Calculated properties

Compound, Space group, Theory, Remark, Formation enthalpy [eV per atom]
AlGa2Sb3, Pmm2, PBEsol, -, -0.12
Sr2GaAl7, P-4m2, HSE06, doubtful: it includes the strain energy of another functional's geometry, -0.28
HfTe6TiZr, P3m1, LDA, -, -0.82
Ca6SnPbNF, F-43m, HSE06, -, -1.30
AgGaTi, P4/nmm, vdW-DF2, doubtful: it includes the strain energy of another functional's geometry, 0.03
Hf3TaCN3, Immm, rev-vdW-DF2, doubtful: it includes the strain energy of another functional's geometry, -1.67
Al3As2N, Cmc21, r2SCAN, -, -0.83
CuHg2InSe4, I-4, PBEsol, -, -0.31
CsKAgAs, Ama2, PBEsol, -, -0.35
AlGa3P3Sb, R3m, PET-OMat-S (machine-learned potential), -, -0.30
MgYPdRh, F-43m, PET-OMAD-S (machine-learned potential), -, -0.72
SnGe2Si5, Pmm2, r2SCAN+SOC, -, 0.08
Zr3Bi, P63/mmc, HSE06, -, -0.24
B2CMg2, C2/m, PBEsol, -, 0.38
CsK2P, Fm-3m, PBEsol, -, -0.18
HgO2Sr, P63/mmc, HSE06, -, -1.71